| Compound | Space group | System | Theory | Thermoelectric power (TEP) at 900 K with doping of 1e+18 per cubic centimetre [μV/K] | Thermoelectric power (TEP) at 900 K with doping of 1e+19 per cubic centimetre [μV/K] | Thermoelectric power (TEP) at 900 K with doping of 1e+20 per cubic centimetre [μV/K] | Thermoelectric power (TEP) at 900 K with doping of 1e+21 per cubic centimetre [μV/K] |
|---|---|---|---|---|---|---|---|
| Cu2Ga2TeSe3 | #5 | p-type transport | HSE06+SOC | 661 | 465 | 276 | 129 |